Formula	Symmetry	Case	Functional	Remark	Substitution energy [eV]
L12 Rh₃V	-	Cr atom occupying a vanadium lattice site, substituted fraction x = 1/8	SevenNet-l3i5 (machine-learned potential)	-	0.9
Ni3Pb2S2	R-3m	Mg substituting for Ni, 1 in 12	DFT (PBEsol)	doubtful	0.0
Cu2HgGeS2Se2	C2	Bi substituting for Se, 1 in 8	r²SCAN+D3(BJ)+SOC	doubtful: it includes the strain energy of another functional's geometry	1.6
VNbHf₂N₄	#156	O atom occupying a N lattice site (next to 3 Nb and 3 V), substituted fraction x = 1/16	optB88-vdW	doubtful: it includes the strain energy of another functional's geometry	-1.1